{"compound": "RbMnH2Cl8", "space_group": "P-1", "method": "r2SCAN+U+rVV10", "electron effective mass at 3° from the a axis [m_0]": 0.59, "electron effective mass at 8° from the b axis [m_0]": 8.2}
{"compound": "BaPtIO6", "space_group": "P312", "method": "r²SCAN", "me* (∥ ab) [m_0]": 5.1, "electron m* (∥ c) [m_0]": 45}
{"compound": "PuCl2F", "space_group": "R3m", "method": "r2SCAN+rVV10", "me* (∥ ab) [m_0]": 33}